compound; case; method; remark; result
bare Mo(110) slab; "reaction [CH3S]* + MoCl5 → Cl* + [CH3S]MoCl4 at a full inhibitor layer of methanethiol (bound by MeSH → CH3S* + ½ H2; 7.8 per nm²), 1.54 nm² cell"; r2SCAN+rVV10; "not checked against measurements; the separated products may be too high"; reaction energy including product desorption, relative to the separated reactants -0.41 eV
non-crystalline La2Si2O7; reaction La-O + H2O → La-OH + H-O of one molecule with one La-O bond, at one 2.36 Å bond picked for a low product, with the attacked La bonded to 7 O, and the leaving O to 3 La at angles of 109° and 110° to the bond; PBE0-D3(BJ) on r2SCAN+rVV10 geometries; "the same calculation in r2SCAN+rVV10 missed its lab check on reaction energies; a learned potential made the glass; other bonds change too; the search is unsure in glasses with a metal; the molecule falls apart with no barrier; the attacked bond doesn't fully break"; reaction energy ΔE referenced to the isolated molecule and the bare glass, negative if favorable -1.79 eV
H-transfer step from adsorbed CHOH to the Ru(10-15) surface, CHOH* → HCO* + H*; -; RPBE//rev-vdW-DF2; not checked against measurements; ΔE_rxn (species adsorbed separately) -0.50 eV
the reaction SiH3SiH2* → SiH3* + SiH2* on Ni-terminated δ-Ni2Si(100) (axes b < a < c); -; RPBE//rev-vdW-DF2; "not checked against measurements; a bond is so stretched that an adsorbate may be little more than its pieces"; ΔE_rxn (species adsorbed separately) -0.21 eV
methyl-functionalized amorphous SiO2 (model of SiOCH) with 2.8 Si-CH3/nm² and 1.4 OH/nm²; "reaction O-H* + Ru(EtCp)2 → O-Ru(EtCp)* + EtCpH (Ru(EtCp)2 = bis(ethylcyclopentadienyl)ruthenium) at a full inhibitor layer of butyltrihydroxysilane (bound by Si(nBu)(OH)3 → SiC4H11O3* + H*; 2.8 per nm²), 1.45 nm² cell"; optB88-vdW//r2SCAN+rVV10; "not checked against measurements; one patch of a glass that a learned potential made; the slab may have a lower form"; "reaction energy to the adsorbed products, relative to the separated reactants 1.42 eV; reaction energy including product desorption, relative to the separated reactants 2.58 eV"
β-Si3N4(0001) slab whose surface carries 6.0 F atoms and 6.0 NH species per nm²; ligand transfer F* + Sn(acac)2 → acac* + SnF(acac), which hands acac to a top Si atom (originally bonded to 3 N and 1 F), 1.50 nm² cell; ωB97M-V//r2SCAN+rVV10; "not checked against measurements; the product has a lower form"; "reaction energy at infinite separation of both reactants and products 0.68 eV; desorption energy (E_des) of the gas-phase product 1.16 eV"
hydroxylated monoclinic HfO2(001) surface with a bridging OH density of 7.6 nm⁻²; "reaction O-H* + O-HfCl3* → (O)2HfCl2* + HCl (later ligand exchange; following O-H* + HfCl4 → O-HfCl3* + HCl; the grafted Hf is bonded to two O and one OH of the surface; one surface proton has also moved), 1.06 nm² cell"; RPBE//r2SCAN+rVV10; "not checked against measurements; may be largely strain"; "reaction energy including product desorption 0.79 eV; ΔEr to the adsorbed product state, prior to desorption 0.89 eV; E_des of the gaseous product -0.10 eV"
H-transfer step from adsorbed CH3CHC to the Rh(211) surface, CH3CHC* → CH2CHC* + H*; -; optB88-vdW//rev-vdW-DF2; not checked against measurements; ΔE_rxn (species adsorbed separately) -0.30 eV